crystal, symmetry, system, observed, functional, remark, surface energy [J/m2]
cobaltite (CoAsS), -, "(010) face, 16.5 Å film", -, PBEsol+U, -, 1.52
Zn2GaPN4(100), I-4, 4.5 Å film, -, PET-MAD-S 1.6 (machine-learned potential), -, 2.46
SrCu3(11-20), R-3m, 4.2 Å film, -, vdW-DF-cx, -, 1.31
BaZnSe2(101), P42/m, 8.5 Å film, -, DFT (LDA), doubtful: it includes the strain energy of another functional's geometry, 0.47
HfFeNiSi2(100), I-4m2, 5.5 Å film, -, DFT-PBEsol, -, 2.70
CoPdNi3(11-20), R3m, 3.8 Å film, -, EAM (force field), -, 1.96
Na2LiRhH6(110), Fm-3m, 10.2 Å film, -, DFT-PBEsol, -, 0.57
NiAs-type BaO(11-20), -, 11.2 Å film, -, SCAN+rVV10, doubtful: it includes the strain energy of another functional's geometry, 0.80
Y2Ni2Sn, Immm, "(010) surface, 8.3 Å film", -, r2SCAN+rVV10, -, 1.48
La2IrRhB2N2(001), P-4m2, 22.5 Å film, -, DFT-PBEsol, -, 1.05
Sr2HfS4(100), Pbam, 18.2 Å film, -, DFT-PBEsol, -, 0.87
MnPt3Sb8, R-3, "(0001) surface, 7.4 Å film", -, DFT-PBEsol, not the ground state, 1.06
RhPd2In6, P-3m1, "(11-20) surface, 6.7 Å film", -, PET-MAD-S 1.6 (machine-learned potential), -, 0.97
Fe3Ir(100), Pmmn, 4.0 Å film, -, DFT-PBEsol, -, 2.93
Y3AuAl3Ge2(10-10), P-62m, 12.1 Å film, -, DFT-PBEsol, -, 1.14
AgAl4(101), I4/mmm, 8.5 Å film, -, SevenNet-0 (machine-learned potential), -, 0.63
monoclinic GeO2, P21/c, "(001) surface, 9.6 Å film", -, DFT (LDA), doubtful: it includes the strain energy of another functional's geometry, 1.65
Pd2In(010), Pnma, 4.2 Å film, -, DFT-r2SCAN, "doubtful: the cells may differ in a second way, such as a distortion that only some of them made, so their differences needn't come from the stated change", 1.33
CsRb3Au4, R-3m, "(10-10) surface, 8.3 Å film", -, AM05, doubtful: it includes the strain energy of another functional's geometry, 0.25
CaZnGa3, I4mm, "(100) surface, 8.3 Å film", -, DFT-PBEsol, -, 0.94
Mg2La3Au3Sn(010), Amm2, 6.5 Å film, -, r2SCAN+SOC, doubtful: it includes the strain energy of another functional's geometry, 1.15
IrZn8, I4/mmm, "(100) surface, 8.1 Å film", -, DFT-HSE06, doubtful: it includes the strain energy of another functional's geometry, 0.90
LaO2(010), C2/m, 6.1 Å film, -, PET-OMAD-S+D3(BJ) (machine-learned potential), -, 0.94
half-Heusler VRuSb(110), F-43m, 6.3 Å film, -, MACE-MPA-0+D3(BJ) (machine-learned potential), -, 1.89
ZnSnBi2(110), I-42d, 4.6 Å film, -, PET-OMat-S (machine-learned potential), -, 0.29
ordered PbS0.8Se0.2(100), I4/m, 9.4 Å film, -, SCAN+rVV10, doubtful: it includes the strain energy of another functional's geometry, 0.42
CsICl6(11-20), R-3m, 15.0 Å film, -, mBEEF, doubtful: it includes the strain energy of another functional's geometry, 0.06
Zr2AlSi2(100), Immm, 3.9 Å film, -, DFT-HSE06, doubtful: it includes the strain energy of another functional's geometry, 1.83
SC16 GaAs(001), -, 3.5 Å film, "GaAs (F-43m): surface energy = 0.76 J/m² ((110) face, fracture surface energy)", DFT-r2SCAN, -, 0.33
ordered CdS0.6Te0.4(100), Imm2, 8.6 Å film, -, MS-B86bl, doubtful: it includes the strain energy of another functional's geometry, 0.19
InGa2Al3P6(100), C2, 5.9 Å film, -, DFT-PBEsol, -, 0.96
Pd4Cu, I4/mmm, "(110) surface, 5.8 Å film", -, DFT-HSE06, doubtful: it includes the strain energy of another functional's geometry, 1.50